{"compound": "ordered W0.5Mo0.5Se2", "space_group": "P-6m2", "system": "point defect Vac_W[0], under tungsten-rich conditions", "method": "r2SCAN+rVV10", "unrelaxed formation energy [eV]": 5.59, "change of net moment [μB]": 0.0}